Simulation summary

Task: estimate the r2SCAN result for Pd₅Au₂Al (#139).
Answer: ε2 at 0.5 eV excluding the intraband (Drude) term 58, ε2 at 0.75 eV excluding the intraband (Drude) term 76, ε2 at 1 eV excluding the intraband (Drude) term 59, ε2 at 1.25 eV excluding the intraband (Drude) term 41, ε2 at 1.5 eV excluding the intraband (Drude) term 29 and ε2 at 2 eV excluding the intraband (Drude) term 20

Q: What does r2SCAN give for LaSc₂O₄ (#227)?
A: The ε2 at 3 eV excluding the intraband (Drude) term is 0.24 and the ε2 at 5 eV excluding the intraband (Drude) term is 0.52.

Q: What does r2SCAN+rVV10 give for SrCaNi₃ (#156)?
A: The ε2 at 0.5 eV excluding the intraband (Drude) term is 76, the ε2 at 0.75 eV excluding the intraband (Drude) term is 37, the ε2 at 1 eV excluding the intraband (Drude) term is 32, the ε2 at 1.25 eV excluding the intraband (Drude) term is 19, the ε2 at 1.5 eV excluding the intraband (Drude) term is 14 and the ε2 at 2 eV excluding the intraband (Drude) term is 8.5.

Q: What does r2SCAN give for LaPtGa₄ (#63)?
A: The ε2 at 3 eV excluding the intraband (Drude) term is 13 and the ε2 at 5 eV excluding the intraband (Drude) term is 7.4.

Task: estimate the r2SCAN+U result for Ho₂Fe₂O₇ (#227).
Answer: ε2 at 0.5 eV excluding the intraband (Drude) term 5.7, ε2 at 0.75 eV excluding the intraband (Drude) term 11, ε2 at 1 eV excluding the intraband (Drude) term 8.7, ε2 at 1.25 eV excluding the intraband (Drude) term 7.6, ε2 at 1.5 eV excluding the intraband (Drude) term 3.5 and ε2 at 2 eV excluding the intraband (Drude) term 2.3

Task: estimate the r2SCAN result for Sc3Ga5 (Cmcm).
Answer: ε2 at 0.5 eV excluding the intraband (Drude) term 82, ε2 at 0.75 eV excluding the intraband (Drude) term 52, ε2 at 1 eV excluding the intraband (Drude) term 43, ε2 at 1.25 eV excluding the intraband (Drude) term 32, ε2 at 1.5 eV excluding the intraband (Drude) term 22 and ε2 at 2 eV excluding the intraband (Drude) term 18

Task: estimate the r2SCAN result for ZrRhAu₂ (#139).
Answer: ε2 at 0.5 eV excluding the intraband (Drude) term 5.5, ε2 at 0.75 eV excluding the intraband (Drude) term 5.7, ε2 at 1 eV excluding the intraband (Drude) term 8.3, ε2 at 1.25 eV excluding the intraband (Drude) term 10, ε2 at 1.5 eV excluding the intraband (Drude) term 12 and ε2 at 2 eV excluding the intraband (Drude) term 26

Q: What does r2SCAN give for Ag₃Zn (#59)?
A: The ε2 at 3 eV excluding the intraband (Drude) term is 2.1 and the ε2 at 5 eV excluding the intraband (Drude) term is 4.0.

Q: What does r2SCAN give for Sc2TaAg (P4/mmm)?
A: The ε2 at 0.5 eV excluding the intraband (Drude) term is 53, the ε2 at 0.75 eV excluding the intraband (Drude) term is 35, the ε2 at 1 eV excluding the intraband (Drude) term is 32, the ε2 at 1.25 eV excluding the intraband (Drude) term is 35, the ε2 at 1.5 eV excluding the intraband (Drude) term is 28 and the ε2 at 2 eV excluding the intraband (Drude) term is 18.

Q: What does r2SCAN give for CaZnAs₂ (#129)?
A: The ε2 at 3 eV excluding the intraband (Drude) term is 7.9 and the ε2 at 5 eV excluding the intraband (Drude) term is 14.

Q: What does r2SCAN give for SrInSi (C2/m)?
A: The ε2 at 3 eV excluding the intraband (Drude) term is 12 and the ε2 at 5 eV excluding the intraband (Drude) term is 6.0.

Task: estimate the r2SCAN result for Ba₂AuIn₂ (#38).
Answer: ε2 at 3 eV excluding the intraband (Drude) term 8.0 and ε2 at 5 eV excluding the intraband (Drude) term 4.3

Task: estimate the r2SCAN result for Sc₂AgIn (#123).
Answer: ε2 at 3 eV excluding the intraband (Drude) term 8.4 and ε2 at 5 eV excluding the intraband (Drude) term 11

Task: estimate the r2SCAN result for SrPt₃In₂ (#191).
Answer: ε2 at 3 eV excluding the intraband (Drude) term 4.8 and ε2 at 5 eV excluding the intraband (Drude) term 5.9

Task: estimate the r2SCAN result for Au₃InBi (#11).
Answer: ε2 at 0.5 eV excluding the intraband (Drude) term 108, ε2 at 0.75 eV excluding the intraband (Drude) term 74, ε2 at 1 eV excluding the intraband (Drude) term 54, ε2 at 1.25 eV excluding the intraband (Drude) term 41, ε2 at 1.5 eV excluding the intraband (Drude) term 33 and ε2 at 2 eV excluding the intraband (Drude) term 23

Task: estimate the r2SCAN result for BaLa5Ag6 (Cmmm).
Answer: ε2 at 0.5 eV excluding the intraband (Drude) term 41, ε2 at 0.75 eV excluding the intraband (Drude) term 25, ε2 at 1 eV excluding the intraband (Drude) term 20, ε2 at 1.25 eV excluding the intraband (Drude) term 15, ε2 at 1.5 eV excluding the intraband (Drude) term 12 and ε2 at 2 eV excluding the intraband (Drude) term 12

Q: What does r2SCAN give for LaCuIn (#189)?
A: The ε2 at 3 eV excluding the intraband (Drude) term is 11 and the ε2 at 5 eV excluding the intraband (Drude) term is 6.7.

Q: What does r2SCAN give for Ca₂ScPt₃Si₄ (#115)?
A: The ε2 at 0.5 eV excluding the intraband (Drude) term is 59, the ε2 at 0.75 eV excluding the intraband (Drude) term is 46, the ε2 at 1 eV excluding the intraband (Drude) term is 23, the ε2 at 1.25 eV excluding the intraband (Drude) term is 18, the ε2 at 1.5 eV excluding the intraband (Drude) term is 13 and the ε2 at 2 eV excluding the intraband (Drude) term is 18.

Q: What does r2SCAN give for Sc6Au5 (Immm)?
A: The ε2 at 3 eV excluding the intraband (Drude) term is 7.9 and the ε2 at 5 eV excluding the intraband (Drude) term is 6.4.

Q: What does r2SCAN give for ScHfB₄ (#71)?
A: The ε2 at 0.5 eV excluding the intraband (Drude) term is 11, the ε2 at 0.75 eV excluding the intraband (Drude) term is 18, the ε2 at 1 eV excluding the intraband (Drude) term is 8.9, the ε2 at 1.25 eV excluding the intraband (Drude) term is 3.9, the ε2 at 1.5 eV excluding the intraband (Drude) term is 3.4 and the ε2 at 2 eV excluding the intraband (Drude) term is 9.6.

Task: estimate the r2SCAN result for SrPd₂SbAs (#139).
Answer: ε2 at 3 eV excluding the intraband (Drude) term 8.3 and ε2 at 5 eV excluding the intraband (Drude) term 6.4

Q: What does r2SCAN give for IrPd2Al3 (P4/mmm)?
A: The ε2 at 0.5 eV excluding the intraband (Drude) term is 46, the ε2 at 0.75 eV excluding the intraband (Drude) term is 40, the ε2 at 1 eV excluding the intraband (Drude) term is 22, the ε2 at 1.25 eV excluding the intraband (Drude) term is 13, the ε2 at 1.5 eV excluding the intraband (Drude) term is 13 and the ε2 at 2 eV excluding the intraband (Drude) term is 7.7.

Task: estimate the r2SCAN result for Cu9Au2Ge (P4/mmm).
Answer: ε2 at 3 eV excluding the intraband (Drude) term 7.7 and ε2 at 5 eV excluding the intraband (Drude) term 5.9

Q: What does r2SCAN give for VRh6Pd (P4/mmm)?
A: The ε2 at 0.5 eV excluding the intraband (Drude) term is 197, the ε2 at 0.75 eV excluding the intraband (Drude) term is 113, the ε2 at 1 eV excluding the intraband (Drude) term is 74, the ε2 at 1.25 eV excluding the intraband (Drude) term is 65, the ε2 at 1.5 eV excluding the intraband (Drude) term is 59 and the ε2 at 2 eV excluding the intraband (Drude) term is 38.